First-principles data

We ran r2SCAN shifted to the HSE06 gap + spin-orbit coupling on orthorhombic BiSbSe3 and found that its calculated onset above band gap is 0.05 eV, its onset of direct absorption at 10 per μm is 1.49 eV, its direct absorption at 589 nm is 38 per μm and its efficiency of an ideal solar cell 0.5 μm thick by direct absorption is 29.4 %.

We ran r2SCAN+U shifted to the HSE06 gap on In2USnBr8 [P-1] and found that its calculated onset above band gap is 0.10 eV, its onset of direct absorption at 10 per μm is 3.82 eV, its direct absorption at 589 nm is 1.1 per μm and its efficiency of an ideal solar cell 0.5 μm thick by direct absorption is 17.7 %.

We ran r2SCAN+rVV10 shifted to the HSE06 gap on Rb2NiPt2Se4 [Fmmm] and found that its calculated onset above band gap is 0.18 eV, its onset of direct absorption at 10 per μm is 2.81 eV, its direct absorption at 589 nm is 4.0 per μm and its efficiency of an ideal solar cell 0.5 μm thick by direct absorption is 24.3 %.

We ran r2SCAN+rVV10 shifted to the HSE06 gap on RbKCa2As2 [P4mm] and found that its calculated onset above band gap is 0.34 eV, its onset of direct absorption at 10 per μm is 2.78 eV, its direct absorption at 589 nm is 0.00 per μm and its efficiency of an ideal solar cell 0.5 μm thick by direct absorption is 12.2 %.

When Ca8Mn5Ti3O24 [P4/mmm] is calculated with r2SCAN+U shifted to the HSE06 gap, the calculated onset above band gap is 0.67 eV, the onset of direct absorption at 10 per μm is 2.96 eV, the direct absorption at 589 nm is 0.00 per μm and the efficiency of an ideal solar cell 0.5 μm thick by direct absorption is 8.1 %.

We ran r2SCAN+rVV10 shifted to the HSE06 gap on Zn3SbBr3 [Pm] and found that its calculated onset above band gap is 1.13 eV, its onset of direct absorption at 10 per μm is 3.23 eV, its direct absorption at 589 nm is 0.62 per μm and its efficiency of an ideal solar cell 0.5 μm thick by direct absorption is 14.3 %.

When edenharterite (TlPbAs3S6) is calculated with r2SCAN shifted to the HSE06 gap, the calculated onset above band gap is 0.06 eV, the onset of direct absorption at 10 per μm is 2.92 eV, the direct absorption at 589 nm is 0.00 per μm and the efficiency of an ideal solar cell 0.5 μm thick by direct absorption is 12.1 %.

When Sr2Am(PO4)2 [R-3m] is calculated with r2SCAN shifted to the HSE06 gap, the calculated onset above band gap is 0.65 eV, the onset of direct absorption at 10 per μm is 3.75 eV, the direct absorption at 589 nm is 0.00 per μm and the efficiency of an ideal solar cell 0.5 μm thick by direct absorption is 7.0 %.

We ran r2SCAN shifted to the HSE06 gap on BaMg5As4 [P-3m1] and found that its calculated onset above band gap is 0.56 eV, its onset of direct absorption at 10 per μm is 2.26 eV, its direct absorption at 589 nm is 2.9 per μm and its efficiency of an ideal solar cell 0.5 μm thick by direct absorption is 17.3 %.

We ran r2SCAN shifted to the HSE06 gap on Ag2F3 [C2/c] and found that its calculated onset above band gap is 0.09 eV, its onset of direct absorption at 10 per μm is 2.40 eV, its direct absorption at 589 nm is 0.00 per μm and its efficiency of an ideal solar cell 0.5 μm thick by direct absorption is 14.7 %.

We ran r2SCAN+rVV10 shifted to the HSE06 gap on Nb3SI4Cl3 [P3m1] and found that its calculated onset above band gap is 0.04 eV, its onset of direct absorption at 10 per μm is 1.77 eV, its direct absorption at 589 nm is 6.8 per μm and its efficiency of an ideal solar cell 0.5 μm thick by direct absorption is 28.6 %.

When C24H24FeN6O2S2 [P-1] is calculated with r2SCAN+rVV10 shifted to the HSE06 gap, the calculated onset above band gap is 0.00 eV, the onset of direct absorption at 10 per μm is 4.58 eV, the direct absorption at 589 nm is 0.00 per μm and the efficiency of an ideal solar cell 0.5 μm thick by direct absorption is 13.8 %.